Calculated properties

| formula | space group | theory | result |
|---|---|---|---|
| BaCuGaP2 | C2/m | r2SCAN | shortest Cu–P distance 2.35 Å; shortest Ga–P distance 2.38 Å; shortest Ba–P distance 3.12 Å |
| V4Mn2Fe3 | P-3m1 | r2SCAN | imaginary dielectric function ε2 (interband only) at 3 eV 22; imaginary dielectric function ε2 (interband only) at 5 eV 9.1 |
| La2MnNi9 | P4/mmm | r2SCAN | shortest Mn–Ni distance 2.48 Å; dNN(Ni–Ni) 2.48 Å; shortest La–Ni distance 2.72 Å |
| NaLiWF6 | C2/c | r2SCAN+U | shortest Li–F distance 1.96 Å; shortest W–F distance 1.96 Å; shortest Na–F distance 2.27 Å |